Calculated properties

NbWSSe3 (P3m1, trigonal), Ta-for-W substitution, 1 out of 4; PBE+D3(BJ); substitution energy -0.7 eV
CoCuSi4 (R-3m), Ag substituting for Cu, 1 in 4; PET-OMat-S (machine-learned potential); substitution energy 1.3 eV
WGe2 (I4/mmm), Sn substituting for Ge, 1 in 18; DFT (PBEsol); substitution energy 0.9 eV
wurtzite SiC, N-for-C substitution, 1 out of 18; DFT (PBEsol); substitution energy 0.1 eV